DFT results

r2SCAN gives Sr(ClO₃)₂ (strontium chlorate) (P2₁, no. 4) a density of 2.93 g/cm³, an energy above competing phases of 140 meV/atom and a cohesive energy of 3.21 eV/atom. Experiment gives Sr(ClO3)2 (orthorhombic, Fdd2) a density of 3.15 g/cm³ (single crystal).
PBEsol gives Pt3Ag2CdH2 (P4/mmm) a density of 14.77 g/cm³, an energy above competing phases of 89 meV/atom and a states at Fermi level of 0.22 per eV per atom.